Calculated properties

Task: estimate the r2SCAN+rVV10 result for CaThIr [Pnma].
Answer: E_form -0.60 eV/atom